{"formula": "monoclinic GaClBrI", "sg": "P21/m", "xc": "HSE06+BSE", "binding energy of the lowest Q = 0 exciton [eV]": 1.835, "photon energy of the first optically allowed exciton resonance [eV]": 2.937}
{"formula": "tetragonal lithium barium zirconium oxide Li2BaZrO4", "sg": "I-42m", "xc": "HSE06+BSE", "binding energy of the lowest Q = 0 exciton [eV]": 0.535, "589 nm refractive index with excitonic contributions included": 2.003}